Calculated properties

| formula | method | remark | reaction energy for dissociation at 0 K [eV] |
|---|---|---|---|
| gas-phase dissociation YH(NEtMe)2⁻ → YH(NEtMe) + NEtMe⁻ | ωB97M-V//ωB97X-D3(BJ) | not checked against measurements | 3.52 |
| gas-phase dissociation Y(vinyl)3⁺ (rearranged) → Y(vinyl)2⁺ + C2H3 | ωB97M-V//ωB97X-D3(BJ) | not checked against measurements | 3.66 |